Calculated properties

formula; symmetry; case; theory; remark; result
Ag2TeSe3(001) slab; Cc; outermost layer a half layer of Se, subsurface Ag2Te and, on the other side, outermost layer a half layer of Se, subsurface Se; r²SCAN+rVV10; -; "mean surface energy 0.59 J/m²; mean tensile surface stress averaged over directions 0.5 N/m"
WS2; -; Cl migration by the interstitial mechanism, bulk 2H, charge +1; RPA+ on r²SCAN's orbitals; "In this method r2SCAN's two structures are level within 0.03 eV, so they probably aren't its own minimum and saddle, and its own barrier may be higher; this method missed its lab check"; migration barrier (within the (0 0 1) plane) 0.00 eV
CrYS3(100) slab; Pnma; outermost layer 2 S, subsurface Y; r2SCAN; -; moment within spheres of topmost atoms (Cr) 2.67 μB
Er2HfS5; Pnma; Nb on Hf's site; r²SCAN with HSE06 band edges; -; "unpaired electrons (charge +1) 0.00; unpaired electrons (charge 0) 1; unpaired electrons (charge -1) 2"
AgNb3O8; Ibam; (110) surface, ending in O over O and 2 O, from the bulk band edges; r2SCAN; -; electron affinity 5.63 eV
RhScGe(100) slab; Pnma; outermost layer Sc, subsurface Rh; r2SCAN; -; surface energy 1.86 J/m2
Cu3Sb0.5As0.5S4; I-42m; random alloy; r2SCAN; -; "mean nearest neighbour distances (Sb–S) 2.42 Å; mean nearest neighbour distances (As–S) 2.27 Å"
X1-lanthanum oxyorthosilicate(10-1) slab; -; outermost layer O, subsurface 2 O and La; r2SCAN; -; outer atoms move out from slab middle (O) -0.09 Å
Y3Rh; Pnma; dilute P solute; r2SCAN; it replaces Rh; "heat of solution at saturation 0.41 eV; change of volume 1.6 Å³ per solute atom"
AlCdSbTe; R3m; substitutional Si impurity at the Al site (Si_Al); r²SCAN+rVV10 with HSE06 band edges; -; emission width at 300 K (hole capture at charge 0) 0.22 eV
HfY4N5; I4; -; r2SCAN; -; formation energy -1.97 eV/atom
zinc-blende boron nitride; -; V_B-mediated Si_B diffusion, doubly negative; r2SCAN; this method missed its lab check; migration barrier (in all three dimensions) 3.83 eV
Zn2PtMg3Y3(11-20) slab; P-62m; outermost layer Mg, subsurface 2 Y; r2SCAN; -; work function 3.12 eV
Ga4Sr2Ba(011) slab; Immm; outermost layer Ba, subsurface Sr and, on the other side, outermost layer Sr, subsurface Ga; r2SCAN; -; "mean surface energy 0.76 J/m²; mean tensile surface stress averaged over directions 0.2 N/m"
Rb2GeS3; C2/m; substitutional N impurity at the S site (N_S), site 4g at 0 0.26 0; r²SCAN+rVV10 with HSE06 band edges; -; "zero phonon line (electron capture at charge 0) 1.71 eV; relaxation energy (electron capture at charge 0) 0.78 eV; mean phonon energy (electron capture at charge 0) 41 meV; lower bound on the Huang Rhys factor (electron capture at charge 0) 19.1; classical barrier to nonradiative capture (electron capture at charge 0) 0.28 eV; emission peak if radiative (electron capture at charge 0) 0.93 eV"
tellurite (tellurium dioxide); -; (010)-oriented surface, outermost layer O, subsurface Te, O and O, from the bulk band edges; HSE06; -; ionization energy 7.46 eV
Cs4Mg3H10; Cmce; interstitial Mg; DD-RSH-CAM; further charges may be stable; "transition level above valence band (+2/+1) 3.22 eV; transition level below conduction band (+2/+1) 2.43 eV; transition level above valence band (+1/0) 3.96 eV; transition level below conduction band (+1/0) 1.69 eV"
CaCrP2O8(001) slab; C2/m; outermost layer a half layer of Ca, subsurface O; r2SCAN; -; theoretical gap at face 0.47 eV
CoNd2BaS5(101) slab; I4/mcm; outermost layer a half layer of S, subsurface Nd; r2SCAN; -; surface energy 0.76 J/m2
BaMo6S8; R-3; (11-20) surface, ending in S over MoS; r2SCAN; -; tensile surface stress averaged over directions 0.3 N/m
C8H13CdCl2N5O4; P-1; H monovacancy (V_H), site 2i at 0.02 0.88 0.15, in equilibrium with the phases into which the crystal would decompose; r²SCAN+rVV10 with HSE06 band edges; -; "formation energy with Fermi level at valence band top (charge +1) 0.17 eV; formation energy with Fermi level at valence band top (charge 0) 2.37 eV; formation energy with Fermi level at valence band top (charge -1) 4.27 eV"
KSb2(PO4)(SO4)2; P-1; (011) surface, ending in K over O; r2SCAN; -; surface energy 0.17 J/m2
LaCa2SrTe4(111) slab; P2/m; outermost layer LaCa2SrTe4, subsurface LaCa2SrTe4; r²SCAN+rVV10; -; surface energy 0.48 J/m2
RbAg3S2; C2/m; N on S's site, site 4i at 0.48 0 0.77; r²SCAN with HSE06 band edges; -; "transition level above valence band (0/-1) 0.97 eV; transition level below conduction band (0/-1) 0.18 eV"
Ga2SbAs; I-42d; substitutional Si impurity at the Ga site (Si_Ga); r²SCAN+rVV10 with HSE06 band edges; -; "transition level above valence band (+1/0) 1.06 eV; transition level below conduction band (+1/0) 0.00 eV"
AlGaMn4(010) slab; P-1; outermost layer a half layer of Al, subsurface Mn; r2SCAN; -; outer atoms move out from slab middle (Al) -0.07 Å
PuICl; P3m1; -; r²SCAN+rVV10; -; "exfoliation energy 13.9 meV/Å²; exfoliation energy 68 meV/atom; layer states at Fermi level 0.82 per eV per atom; layer step in vacuum level 0.03 eV"
lead phosphate(100) slab; C2/c; outermost layer a half layer of Pb, subsurface O, from the bulk band edges; HSE06; -; electron affinity 1.49 eV
Ga3O7P; R3m; substitutional vanadium impurity at the Ga site; HSE06; -; "transition level above valence band (+2/+1) 1.09 eV; transition level below conduction band (+2/+1) 4.34 eV; transition level above valence band (+1/0) 2.68 eV; transition level below conduction band (+1/0) 2.75 eV"
1T-HfS2; P-3m1; interstitial Hf; HSE06; further charges may be stable; "transition level above valence band (+2/+1) 1.78 eV; transition level below conduction band (+2/+1) 0.10 eV; transition level above valence band (+1/0) 1.86 eV; transition level below conduction band (+1/0) 0.02 eV"
Zr4InN3(0001) slab; P6_3/mmc; outermost layer In, subsurface Zr; r2SCAN; -; work function 3.97 eV
double perovskite calcium magnesium tungstate; -; substitutional N impurity at the O site (N_O), site 4e at 0.26 0.72 0.45, in the growth that favours it most; r²SCAN with HSE06 band edges; further charges may be stable; "formation energy with Fermi level at valence band top (charge +3) -2.31 eV; formation energy with Fermi level at valence band top (charge +2) -1.21 eV; formation energy with Fermi level at valence band top (charge +1) 0.79 eV; formation energy with Fermi level at valence band top (charge 0) 2.56 eV; formation energy with Fermi level at valence band top (charge -1) 4.53 eV"